Simulation summary

compound; symmetry; system; functional; remark; result
W adatom on Au(111); -; -; r2SCAN+rVV10; "this method missed its lab check on metal adatoms; the adatom is metastable, as it's lower once it enters or rearranges the surface"; adatom adsorption energy, E_ads = E(slab+atom) − E(slab) − E(atom) -3.078 eV
F/GaN(0001) at θ = 0.75 F per surface Ga; -; "surface F atom (bonded to Ga; level with the surface's top heavy atom; one of 3 alike)"; r2SCAN ΔSCF on r2SCAN+rVV10 geometries; "its lab check passed, but had no case like this; the slab has an unscreened polarization field"; F 1s BE (vs. E_vac, one-point calibration to experiment) 690.47 eV
polar orthorhombic (Pca21) Hf0.5Zr0.5O2 with Sn on 6.25% of the cation sites; -; stress-free, one quasi-random Hf15Zr15Sn2O64 cell, uniform polarization reversal with the polar and spacer layers swapping roles; DFT-PBEsol; "not checked against measurements; another path to the same state is lower"; ΔE_sw (switching barrier) 75.1 meV per formula unit
the aqueous cleavage of the Ge-H bond of Ge(SiH3)(OH)2-H (a cluster model of SiGe) by F⁻; -; 3 further explicit waters, etchant at 1 mol/L, associative path; PBE0-D3(BJ)/SMD//B3LYP-D4; "this method missed its lab check; the change with temperature is unreliable; ωB97M-V's barriers for Ge and SiGe are far above those from measured etch rates"; log10 of the per-bond transition state theory rate in s⁻¹ at 80 °C in 1 M etchant -7.4
the gas-phase dissociation Mo(cod)(CO)4⁻ → Mo(cod)(CO)3⁻ + CO; -; cod: 1,5-cyclooctadiene; ωB97M-V//ωB97X-D3(BJ); not checked against measurements; reaction energy for dissociation at 0 K 0.23 eV
amorphous InGaZnO4 with a low mass density of 4.75 g cm⁻³; -; "Ga atom (bonded to 5 O; to 4 O without the defect; 2.44 Å from the defect) at interstitial H (charge -1; as a hydroxyl; nearest metals Ga at 2.4 Å, Zn at 2.6 Å, In at 2.8 Å, Zn at 3.3 Å and Zn at 3.4 Å)"; HSE06 on r2SCAN geometries; "such values missed their lab check; a learned potential made the glass; metals trap two of the electrons, and in HSE06 such forms are almost never as stable as charge +1; includes a lasting rearrangement of the glass"; ⁷¹Ga quadrupole coupling constant (C_Q) -32.1 MHz
the gas-phase ion-pair formation e⁻ + BiOF → BiO⁺ + F⁻ + e⁻; -; -; PBE0-D3(BJ)//ωB97X-D3(BJ); not checked against measurements; thermodynamic threshold (T = 0 K) 8.88 eV
4H-carborundum; -; substitutional Pd impurity at the C site (Pd_{C}), 4H polytype, hexagonal (h) C site, charge +2, no free-carrier scattering, 1e20 defects/cm³; r2SCAN + T-matrix and Boltzmann transport; "this method missed its lab check on dopants that give free carriers; the defect's scattering is probably a little low"; "mode-averaged phonon-defect scattering rate at 2 THz with only the interatomic force constants (IFCs) perturbed 0.60 ns⁻¹; mode-averaged phonon-defect scattering rate at 3 THz with only the interatomic force constants (IFCs) perturbed 8.7 ns⁻¹; mode-averaged phonon-defect scattering rate at 4 THz with only the interatomic force constants (IFCs) perturbed 400 ns⁻¹; mode-averaged phonon-defect scattering rate at 6 THz with only the interatomic force constants (IFCs) perturbed 33 ns⁻¹; mode-averaged phonon-defect scattering rate at 8 THz with only the interatomic force constants (IFCs) perturbed 76 ns⁻¹; mode-averaged phonon-defect scattering rate at 12 THz with only the interatomic force constants (IFCs) perturbed 95 ns⁻¹"
tetragonal (P42/nmc) ZrO2 co-doped with 3.12 at.% Mg and 6.25 at.% Nb (cation basis); -; stress-free, one quasi-random Zr29Nb2MgO64 cell; r2SCAN+rVV10; -; "mean Born charge of niobium 6.18 e; mean Born charge of zirconium 5.46 e; mean Born charge of magnesium 2.33 e; mean Born charge of oxygen -2.70 e"
amorphous SiO2 with 4.1 OH per nm²; -; "etch step (*O)SiF3 + HBr(g) → *OH + SiBrF3(g) (HBr breaking the last Si-O back bond; once the site has reacted with 2 HF), at the Si that starts bonded to F at 1.56, F at 1.57, F at 1.57 and O at 1.60 Å, whose 1.60 Å bond breaks, 1.45 nm² cell"; r2SCAN+rVV10; "one patch of a glass that a learned potential made; one site of one small amorphous model; the surface is metastable, as it has a lower form"; "vacuum-referenced energy of the slab's highest occupied state after reaction and desorption of any volatile product -7.96 eV; position of the slab's lowest empty electronic level after the step and loss of any gaseous product (vacuum level set to zero) -1.71 eV; outward surface dipole change per cell from before to after the step, with any gas-phase product removed 0.05 e Å"
pristine Mo(110); -; "reaction [O]* + MoCl5 → Cl* + [O]MoCl4* at a full inhibitor layer of pivalic acid (bound by tBuCOOH → C5H9O* + O* + ½ H2; 2.6 per nm²), 1.54 nm² cell"; rev-vdW-DF2//r2SCAN+rVV10; "not checked against measurements; other bonds change too"; "reaction energy to the adsorbed products, relative to the separated reactants -1.23 eV; overall energy change of reaction from isolated reactants to isolated products 0.03 eV"
reaction in which gaseous TaCl5 and Al(N(CH3)2)3 swap ligands to produce gaseous Ta(N(CH3)2)Cl4 and Al(N(CH3)2)2Cl; -; -; PBE0-D3(BJ)//ωB97X-D3(BJ); not checked against measurements; ΔH_rxn at 298 K -77.3 kJ mol⁻¹
a-HfO2 slab with 6.7 surface OH per nm²; -; inhibitor layer of trichloro(propyl)silane (bound by Si(nPr)Cl3 + H* → SiC3H7Cl2* + HCl), 1.19 nm² cell; rev-vdW-DF2//r2SCAN+rVV10; "r2SCAN+rVV10 missed its lab check on layers' densities and losses; one patch of a glass that a learned potential made"; "ΔE_rxn per added molecule, 0 → 0.8 nm⁻² -0.87 eV; ΔE_rxn per added molecule, 0.8 → 1.7 nm⁻² -0.68 eV; ΔE_rxn per added molecule, 1.7 → 2.5 nm⁻² -0.42 eV; ΔE_rxn per added molecule, 2.5 → 3.3 nm⁻² -0.01 eV"
wolfram (W); Im-3m, cubic; -; DFT-r2SCAN; not checked against measurements; bulk ballistic conductance per unit area along [001] at 300 K 0.875 ×10¹⁵ S/m²
OH-covered wurtzite CoO(0001) (5.7 bridging OH/nm²) as a model for the native oxide on Co; -; reaction OH* + Hacac → acac* + H2O (Hacac = acetylacetone (enol)), 1.40 nm² cell, gas at 10 Pa; transition-state theory on optB88-vdW//r2SCAN+rVV10; "r2SCAN+rVV10 missed its lab check on sticking probabilities; this method nearly closes the oxide's gap"; "Arrhenius E_a of the reaction from the adsorbed state at 250 °C 0.14 eV; log10 of the surface reaction rate constant relative to the adsorbed state, k in s⁻¹, T = 250 °C 11.3; lg(k_rev/s⁻¹), T = 250 °C 5.2; lg of the reactive collision probability at the surface at 250 °C -0.2"
single O2 molecule in an interstitial position in amorphous 1:5 In-Zn oxide; -; at a site beside a void where it rests at charge 0 as a triplet O2 molecule, with O bonded to Zn at 2.27 Å, and O bonded to Zn at 2.34 Å, Zn at 2.50 Å, Fermi level at the conduction band minimum, against O2 gas; DFT-HSE06; "a learned potential made the glass; not checked against measurements, and a related check on crystals missed; without dispersion; one site in one model"; "E_form, charge state 0 1.63 eV; E_form, charge state -1 0.36 eV; E_form, charge state -2 0.11 eV"
gas-phase reaction V(vinyl)4 → V(vinyl)3 + vinyl; -; -; CCSD(T)//PBE0-D3(BJ); not checked against measurements; ΔH_diss(298 K) of the bond 217.1 kJ mol⁻¹
one Sn atom on a substrate-free InSe single layer with an isolated Se vacancy in the uppermost Se plane; -; -; RPBE on r2SCAN+rVV10 geometries; "not checked against measurements; a trap on the path costs more to leave; assumes that the spin changes freely"; "penetration barrier from above, relative to the landing site 1.97 eV; through-layer migration barrier for an atom landing on the lower face, relative to its landing site 2.15 eV"
B-doped Si (Fd-3m, 3.12 at.% substitutional B, 1.5×10²¹ cm⁻³); -; periodic array of neutral dopants, at the undoped r2SCAN lattice, no spin-orbit coupling; HSE06 on r2SCAN geometries; not checked against measurements; "rigid-band E_V − E_F of the undoped host at the same hole density 0.394 eV; electronic density of states at E_F from the undoped band structure, held rigid with the same number of valence band holes 6.3e+21 per eV per cm³"
the gas-phase dissociative electron attachment e⁻ + CClBr → CBr⁻ + Cl; -; -; ωB97M-V//ωB97X-D3(BJ); not checked against measurements; thermodynamic threshold (T = 0 K) 1.97 eV
H-Ge(111) surface with each top Ge atom singly terminated; -; etch step (*Ge)3GeH + HF(g) + HF(g) → (*Ge)3GeF + HF(g) + H2(g) (HF replacing H, with a second HF as the proton's relay), 1.25 nm² cell; HSE06-D3(BJ)//r2SCAN+rVV10; r2SCAN+rVV10 missed its lab check on barriers; "E_a (from the adsorbed state) 1.41 eV; transition-state energy relative to the separated reactants 0.93 eV; activation energy of the reverse reaction starting from the adsorbed products 1.63 eV"
Al2O3 on In-terminated InAs(001); -; "Al atom (bonded to 5 O at 1.81 to 2.21 Å; 1.4 Å into the amorphous Al2O3 from the interface) in a stack"; DFT-HSE06; one small model of the interface; IAO atomic charge of aluminum in the electronic ground state 1.32 e
surface reaction SiCl(ads) → Cl(ads) + Si(ads) on Cu(111); -; -; RPBE//rev-vdW-DF2; not checked against measurements; reaction energy E_rxn, non-interacting separate adsorbates 0.60 eV
gas-phase reaction ZrF3Cl → ZrF3 + Cl; -; -; PBE0-D3(BJ); -; "reactant Zr-Cl distance to the leaving group 2.342 Å; total WMBO to the leaving ligand 0.98; k_rel (relaxed force constant) of the bond undergoing dissociation 240 N/m; Bader charge of the leaving ligand in the reactant -0.63 e; unrelaxed electronic dissociation energy 517 kJ mol⁻¹"